r2SCAN+rVV10 predicts that pseudomorphic Mg/Nb(100) has a biaxial misfit strain (positive if stretched) (against fcc (100) at the same volume per atom) of 4.0 %.

r2SCAN+rVV10 gives pseudomorphic Al/Au(110) a biaxial misfit strain (positive if stretched) (against its own fcc (110)) of 2.8 %.

r2SCAN+rVV10 gives pseudomorphic Fe/Rh(100) a biaxial misfit strain (positive if stretched) (against its own bcc (100)) of -6.2 %.

r2SCAN+rVV10 gives pseudomorphic Au/Ta(100) a biaxial misfit strain (positive if stretched) (against its own fcc (100)) of 13.6 % and a biaxial misfit strain (positive if stretched) (against bcc (100) at the same volume per atom) of 1.2 %.

r2SCAN+rVV10 predicts that pseudomorphic Ni/Cu(100) has a biaxial misfit strain (positive if stretched) (against its own fcc (100)) of 2.7 %.

r2SCAN+rVV10 gives pseudomorphic Pd/Pt(100) a biaxial misfit strain (positive if stretched) (against its own fcc (100)) of 0.9 %.

r2SCAN+rVV10 gives pseudomorphic Re/Rh(110) a biaxial misfit strain (positive if stretched) (against fcc (110) at the same volume per atom) of -2.4 %.

r2SCAN+rVV10 predicts that pseudomorphic Mo/Fe(100) has a biaxial misfit strain (positive if stretched) (against its own bcc (100)) of -9.2 % and a biaxial misfit strain (positive if stretched) (against fcc (100) at the same volume per atom) of 1.9 %.

r2SCAN+rVV10 predicts that epitaxial Ru lattice-matched in-plane to TiN(111), with a full layer of O at the positions of the next N atoms has a biaxial misfit strain (positive if stretched) (against its own hcp (0001)) of 10.8 %.

r2SCAN+rVV10 gives pseudomorphic Ti/Ir(100) a biaxial misfit strain (positive if stretched) (against fcc (100) at the same volume per atom) of -6.4 %.

r2SCAN+rVV10 predicts that pseudomorphic Pd on Rh(100) has a biaxial misfit strain (positive if stretched) (against its own fcc (100)) of -2.6 %.

r2SCAN+rVV10 predicts that pseudomorphic Ti/θ-TaN(0001) with a clean, Ta-terminated substrate has a biaxial misfit strain (positive if stretched) (against its own hcp (0001)) of 0.1 %.

r2SCAN+rVV10 gives pseudomorphic Rh on Os(0001) a biaxial misfit strain (positive if stretched) (against its own fcc (111)) of 1.9 %.

r2SCAN+rVV10 gives pseudomorphic rhenium on the bare (100) face of cubic-phase TaN a biaxial misfit strain (positive if stretched) (against bcc (100) at the same volume per atom) of 0.7 %.

r2SCAN+rVV10 predicts that pseudomorphic Co/Al(111) has a biaxial misfit strain (positive if stretched) (against its own hcp (0001)) of 14.5 %.

r2SCAN+rVV10 gives pseudomorphic Os on Mg(0001) a biaxial misfit strain (positive if stretched) (against its own hcp (0001)) of 16.3 %.